Computed values

MgYAu2Cd2 in P-3m1, +0.5% biaxial strain in the (0001) plane
functional: HSE12
V/N: 21.5 Å³ per atom

YAuCu in I4mm
functional: r²SCAN
ρab (phonon-limited, 300 K): 17.47 μΩ cm
phonon contribution to the c-axis resistivity at 300 K: 15.60 μΩ cm
e-ph coupling constant: 0.308
mean free path of electrons at 300 K: 9.667 nm

Sr3TiAl2O9 in P-3m1, -0.5% (0001) biaxial strain
functional: HSE06
mean density of states in a window of roughly ±0.4 eV centred on EF: 0.395 states/eV per atom
strain energy Es: 0.589 meV per atom
average in-plane stress (tensile positive): -1.788 GPa

Cd3InGa2Sb3S3 in Cm
functional: r2SCAN+D3(BJ)
remark: doubtful: it includes the strain energy of another functional's geometry
mixing energy relative to CdGaSbS and CdInSbS in the R3m structure: -0.892 meV per atom

C40 VSi2 in P6222, +1.2% uniaxial strain along [11-20]
functional: PBEsol
frequency of the lowest Γ-point optical mode (negative values denote imaginary frequencies): 155.8 cm-1

Cs2CaI4 in I4/mmm, +1.6% biaxial (001) strain at constant perpendicular cell length
functional: r²SCAN
average distance from each atom to its closest neighbor: 3.326 angstrom
shortest Ca–neighbor distance in the first coordination shell: 3.114 angstrom
distance from calcium to the furthest atom in its first coordination sphere: 3.117 angstrom

hafnium(IV) sulfide (HfS2) in Fd-3m
functional: HSE06
calculated lowest direct bandgap: 1.420 eV

CsPOBrCl3 in P1
functional: r²SCAN
remark: doubtful
me*: 3.46 mₑ

rock-salt PbSe in Fm-3m, -3.6% uniaxial strain along [111]
functional: N12
remark: doubtful: the gap is so narrow that the bands may be crossed or inverted
calculated lowest direct bandgap: 0.332 eV
expt.: unstrained PbSe (rocksalt, Fm-3m): smallest direct gap 0.29 eV (300 K, direct)

ordered Na0.5Li0.5ScTe2 in I-4
functional: mBEEF
calculated bandgap energy: 2.31 eV

LuSbTe in I4/mmm
functional: HSE06
remark: without LO-TO splitting
maximum zone-center phonon frequency (no LO-TO splitting): 132 cm-1

Sc2OS2 in Cmc2_1
functional: MACE-MPA-0+D3(BJ) (machine-learned potential)
arithmetic mean of the Voigt and Reuss shear moduli: 49.69 GPa
aggregate Young's modulus Y (VRH): 129.5 GPa
Poisson's ratio from the Hill-averaged bulk and shear moduli: 0.303
longitudinal acoustic velocity (polycrystalline average): 7.055 km/s
isotropic aggregate VS: 3.752 km/s
Debye temperature ΘD from the average sound velocity: 495.4 K

MgAg2GeSe4 in I-4
functional: HSE06
E_form: -0.58 eV/atom

magnesium monoxide (MgO)
functional: GW (G0W0 from r2SCAN)
calculated bandgap energy: 7.64 eV
expt.: band gap 7.77 eV

hcp metallic silver in P6_3/mmc, +2% biaxial (11-20) strain at constant perpendicular cell length
functional: HSEsol
frequency of the lowest Γ-point optical mode (negative values denote imaginary frequencies): 65.23 cm-1

TaCoGe in P4/nmm
functional: r²SCAN
E_form: -0.31 eV/atom